Calculated properties

Calculations on Zr3BeB5 (space group P-6m2) (spin-orbit: if heavy) with r²SCAN yield an electrical resistivity of a square nanowire 8 nm wide at 300 K (r2SCAN, with any SOC correction) of 21.8 uOhm cm. With r²SCAN, we obtain for O1-NiO2 (space group P-3m1) a net magnetic moment μ of 0.00 Bohr magnetons per atom. Calculations on Ba2Hg(BO3)2 (space group Aea2) with r2SCAN0 yield a high-frequency dielectric constant ε_∞ of 2.73, a min ω_opt(Γ) of 43 cm⁻¹ and a highest Γ-point phonon frequency including LO–TO splitting of 1440 cm⁻¹. Calculations on Na3Pd (space group Pnma) with r²SCAN yield a ΔH_f of -0.01 eV per atom. Calculations on LiGeNbO5 (space group P21/c) with r2SCAN+rVV10 yield a ΔH_f of -2.45 eV per atom. Calculations on KSrTiTaO6 (space group F-43m) with DD-RSH-CAM with spin-orbit coupling yield a calculated difference between the lowest direct and fundamental band gaps (E_dir − E_g) in DD-RSH-CAM of 0.00 eV. With Boltzmann equation in r2SCAN, we obtain for MgHf(BO3)2 (space group R-3) (temperature: 300) a lattice thermal conductivity (κ_xx + κ_yy + κ_zz)/3 at 300 K (r2SCAN, BTE) of 9.24 W/m·K, a 300 K lattice thermal conductivity (LTC) in the lowest-κ direction from r2SCAN Boltzmann transport calculations of 7.77 W/m·K, a r2SCAN Boltzmann-transport lattice thermal conductivity anisotropy (highest/lowest direction) at 300 K of 1.28, a ⟨Γ/ω⟩ (phonon BTE, r2SCAN, 300 K) of 1.22 % and an off-diagonal share of the lattice thermal conductivity at 300 K from r2SCAN Boltzmann transport of 2.94 %. Calculations on a (001)-oriented Ni2CrWO8 surface (space group Pmmn) with r²SCAN yield a surface formation energy of 0.75 J/m2. Calculations on the (110) surface of Ag2BeSiS4 (space group I-42m) with r²SCAN yield a surface formation energy of 0.38 J/m2. Calculations on Ta7WGe8As8 (space group P4mm) with r²SCAN yield a modulus of elasticity in shear of 104 GPa and an elastic modulus (E) of 257 GPa. Calculations on a (10-10)-oriented Ag3Au5S4 surface (space group R-3m) with r²SCAN (remark: may be polar) yield a surface formation energy of 0.48 J/m2. Calculations on PbTeO3 (space group P21/c) with r²SCAN yield a ΔH_f of -1.18 eV per atom. Calculations on Ni2SiO4 (space group Fd-3m) with r2SCAN+U, with HSE06's ε∞ yield a highest Γ-point phonon frequency including LO–TO splitting of 948 cm⁻¹. With r2SCAN+rVV10, from the optical spectrum, we obtain for TaSbN2 (space group R-3m) an ω_p,intra of 6.05 eV. With r2SCAN+U with the gap of HSE06, with independent particles, we obtain for LiCuO2 (space group P2_1/c) a film extinction coefficient at 248 nm of 2.37 and a film refractive index at 248 nm of 1.01. With HSE06, on the structure from r2SCAN, of the electrons alone, at long wavelengths, we obtain for RbAsP2O7 (space group C2) a HSE06 birefringence of 0.142 and an index of refraction calculated with HSE06 of 1.592.